Simulation summary

At the DFT (r2SCAN) level, aluminate sodalite Sr₄Al₆WO₁₆ (No. 217) shows a K0 of 86 GPa.
According to DFT (r2SCAN), HfTaB2 (Amm2) has an E_f of -0.83 eV atom⁻¹.
At the r2SCAN+rVV10 level, Pb₅Sb₈S₁₇ (No. 15) shows a G of 15 GPa and a modulus of elasticity in tension of 37 GPa.
At the DFT (r2SCAN) level, SrI₄ (No. 12) shows a G of 3 GPa and a modulus of elasticity in tension of 9 GPa.